Simulation summary

DFT (PBE) run on rhombohedral ordered In0.5Al0.5P0.5Sb0.5 (R3m), -1% [11-20] uniaxial strain finished: lowest zone-centre optic mode frequency (negative when imaginary) = 51.05 cm⁻¹
DFT (PBE) run on orthorhombic Ti-Mo compound TiMo (Cmmm) finished: lowest zone-centre optic mode frequency (negative when imaginary) = 169.0 cm⁻¹
DFT (PBE) run on ordered CdS0.5Se0.5, two-dimensional (2D) nanosheet finished: lowest zone-centre optic mode frequency (negative when imaginary) = 55.36 cm⁻¹
DFT (PBE) run on wurtzite aluminum phosphide, -1% biaxial strain parallel to (0001) finished: lowest zone-centre optic mode frequency (negative when imaginary) = 103.1 cm⁻¹
PBE+D3 run on cubic strontium copper antimonide SrCuSb (F-43m) finished: lowest zone-centre optic mode frequency (negative when imaginary) = 116.2 cm⁻¹
DFT (PBEsol) run on hcp iridium, pressurized to 20 GPa finished: lowest zone-centre optic mode frequency (negative when imaginary) = 142.4 cm⁻¹
DFT (PBE) run on rhombohedral strontium nitride fluoride (R-3m) finished: lowest zone-centre optic mode frequency (negative when imaginary) = 101.9 cm⁻¹, average high-frequency dielectric constant = 4.659, long-wavelength refractive index n∞ averaged over polarisation directions = 2.159
r2SCAN meta-GGA run on tetragonal Au-Zr compound AuZr2 (I4/mmm) finished: lowest zone-centre optic mode frequency (negative when imaginary) = 87.39 cm⁻¹
PET-OMat-S (machine-learned potential) run on Fe2Co3Pt3 (P4mm) finished: lowest zone-centre optic mode frequency (negative when imaginary) = 94.02 cm⁻¹
PET-OMAD-S (machine-learned potential) run on cubic Li-Mg-Pt compound LiMg2Pt (Fm-3m), +0.5% biaxial strain parallel to (001) finished: lowest zone-centre optic mode frequency (negative when imaginary) = 155.9 cm⁻¹
r2SCAN meta-GGA run on Bi2SSeTe, two-dimensional (2D) nanosheet finished: lowest zone-centre optic mode frequency (negative when imaginary) = 39.96 cm⁻¹
DFT (PBEsol) run on CuAu-ordered Ga0.5Al0.5As (P-4m2), +2% biaxial strain parallel to (001) finished: lowest zone-centre optic mode frequency (negative when imaginary) = 83.64 cm⁻¹
SevenNet-l3i5 (machine-learned potential) run on tetragonal Ge6S3Se2Te (P4/mmm) finished: lowest zone-centre optic mode frequency (negative when imaginary) = -160.0 cm⁻¹
DFT (PBEsol) run on CsCl-type GaCo, -3% biaxial strain parallel to (001) (remark: doubtful: differences from other cells or methods may come from unequal k-meshes, smearings or other settings) finished: lowest zone-centre optic mode frequency (negative when imaginary) = 242.0 cm⁻¹
SevenNet-l3i5 (machine-learned potential) run on orthorhombic Ir-Ni-Cu-Al compound IrNi5Cu2Al8 (Cmmm) finished: lowest zone-centre optic mode frequency (negative when imaginary) = 43.02 cm⁻¹
DFT-LDA run on H4NF (P63mc), -0.5% biaxial strain in the (0001) plane finished: lowest zone-centre optic mode frequency (negative when imaginary) = 56.97 cm⁻¹, average high-frequency dielectric constant = 1.845, long-wavelength refractive index n∞ averaged over polarisation directions = 1.358, optical anisotropy Δn (ne − no) = 0.002; vs expt.: unstrained H4NF (solid, P63mc): refractive index 1.315 (at 589 nm)
PET-OMAD-S (machine-learned potential) run on rhombohedral Mg3BeS3Se (R3m) finished: lowest zone-centre optic mode frequency (negative when imaginary) = 36.78 cm⁻¹
EAM (force field) run on trigonal Ti-Ni-Cu-Al compound Ti2Ni2Cu2Al9 (P3m1) finished: lowest zone-centre optic mode frequency (negative when imaginary) = 25.01 cm⁻¹
DFT-LDA run on orthorhombic boron nitride (Fmm2), +1.2% [100] uniaxial strain finished: lowest zone-centre optic mode frequency (negative when imaginary) = 756.7 cm⁻¹
SevenNet-0 (machine-learned potential) run on orthorhombic tin molybdenum sulfide SnMoS4 (Imma) finished: lowest zone-centre optic mode frequency (negative when imaginary) = -60.73 cm⁻¹
PET-MAD-S 1.6 (machine-learned potential) run on hexagonal Na-Ag-Al compound NaAg3Al (P6/mmm) finished: lowest zone-centre optic mode frequency (negative when imaginary) = 55.97 cm⁻¹
MEAM (force field) run on hcp Rh (P63/mmc), +0.8% uniaxial strain along [11-20] finished: lowest zone-centre optic mode frequency (negative when imaginary) = 171.4 cm⁻¹
SevenNet-l3i5 (machine-learned potential) run on Ba2AlSbO6 (P4/mmm) finished: lowest zone-centre optic mode frequency (negative when imaginary) = 107.3 cm⁻¹
SevenNet-l3i5+D3(BJ) (machine-learned potential) run on orthorhombic ordered Hf0.5Zr0.5O2 (Cmmm), strained +2.25% in shear between [100] and [010] finished: lowest zone-centre optic mode frequency (negative when imaginary) = 109.3 cm⁻¹
DFT-LDA run on orthorhombic Cu2TeBr2 (Pmmm) finished: lowest zone-centre optic mode frequency (negative when imaginary) = -40.52 cm⁻¹
DFT (PBE) run on chalcopyrite silver aluminum sulfide finished: lowest zone-centre optic mode frequency (negative when imaginary) = 37.06 cm⁻¹, average high-frequency dielectric constant = 5.791, long-wavelength refractive index n∞ averaged over polarisation directions = 2.406; vs expt.: refractive index 2.3 (chalcopyrite)
SevenNet-l3i5 (machine-learned potential) run on tetragonal barium scandium zirconium oxide BaSc2ZrO6 (I-42m) finished: lowest zone-centre optic mode frequency (negative when imaginary) = -233.7 cm⁻¹
PET-OMat-S (machine-learned potential) run on tetragonal nickel indium selenide Ni8In2Se (P4/mmm) finished: lowest zone-centre optic mode frequency (negative when imaginary) = 80.79 cm⁻¹
DFT (PBEsol) run on ZrTe2, sheet, -1.5% biaxial strain in its plane finished: lowest zone-centre optic mode frequency (negative when imaginary) = 97.00 cm⁻¹
PET-OMAD-S+D3(BJ) (machine-learned potential) run on trigonal HfSSe (P3m1) finished: lowest zone-centre optic mode frequency (negative when imaginary) = 113.0 cm⁻¹
MACE-MPA-0+D3(BJ) (machine-learned potential) run on cubic Ag2O (Pn-3m), +1.6% biaxial strain in the (110) plane, other dimensions held finished: lowest zone-centre optic mode frequency (negative when imaginary) = 27.97 cm⁻¹
Tersoff (force field) run on zinc-blende GaAs (F-43m), -3% uniaxial strain along [001] finished: lowest zone-centre optic mode frequency (negative when imaginary) = 347.9 cm⁻¹